First-principles data

PBEsol gives Cs2LiAsI6 [P4/mmm] (+2% biaxial strain in the (001) plane) a cell length a of 5.818 Å, a cell length c of 11.78 Å, a mass density of 4.620 g/cm³, an average nearest-neighbor distance of 3.073 Å, a shortest Li–neighbor distance in the first coordination shell of 2.909 Å and a maximum first-shell Li–neighbour separation r_max of 3.090 Å.
CHGNet 0.3.0 (machine-learned potential) predicts that β-zinc metaphosphate (+2% uniaxial strain along [100]) has an elastic strain energy of 1.015 meV/atom and a uniaxial stress (tension positive) of 1.144 GPa.
WC gives IrPtO4 [P-3m1] an electronic density of states near the Fermi level (within about 0.2 eV) of 0.442 states/eV per atom.
Stillinger-Weber (force field) predicts that HgZnS2 [P63mc] (on the lattice of HgZnSe2) has an elastic stiffness c44 of 25.61 GPa, an isotropic Poisson ratio (VRH) of 0.273, a polycrystalline longitudinal sound velocity of 4.133 km/s, a polycrystalline transverse sound velocity of 2.308 km/s and a Debye temperature from elastic constants of 260.7 K.
r2SCAN predicts that barium tantalum oxide (BaTa3O6) [R3m] has an electronic density of states near the Fermi level (within about 0.2 eV) of 0.317 states/eV per atom.
PBE predicts that barium titanium hafnium oxide (BaTi2HfO6) [R3] (remark: doubtful) has a mass density of 6.564 g/cm³, an average nearest-neighbor distance of 2.093 Å, a cell length a of 5.520 Å, a cell length c of 14.60 Å and a Ti-site bond distance averaged over the first neighbor shell of 2.058 Å.
SevenNet-l3i5 (machine-learned potential) predicts that wurtzite ZnO [P63mc] (+2% uniaxial strain along [1-100], other dimensions held) has an elastic strain energy of 2.883 meV/atom and a uniaxial stress (tension positive) of 3.697 GPa.
AM05 gives cesium lithium iron fluoride (Cs2LiFeF6) [P-3m1] (on the lattice of Rb2LiFeF6) a net spin moment of 0.50 μ_B/atom.
PBE gives CSiO4 [Cmmm] a lowest zone-centre optic mode frequency (negative when imaginary) of -742.6 cm-1, an average electronic part of the relative permittivity of 5.474 and a mean long-wavelength refractive index of 2.340.
PBEsol predicts that nickel oxide (Ni3O4) [Fd-3m] (+1.2% shear strain between [001] and [110]) has an average nearest-neighbor distance of 1.890 Å, a shortest O–neighbor distance in the first coordination shell of 1.875 Å and a maximum first-shell O–neighbour separation r_max of 1.929 Å.
PBE gives CuPt-ordered In0.5Ga0.5Sb (-1.6% biaxial strain in the (0001) plane) a V/N of 32.2 Å³/atom.
MACE-MPA-0+D3(BJ) (machine-learned potential) gives Ga3AsSb2 [I-4m2] (+2.4% uniaxial strain along [001]) (remark: without LO-TO splitting) a highest-frequency Γ mode without LO–TO splitting of 234 cm-1.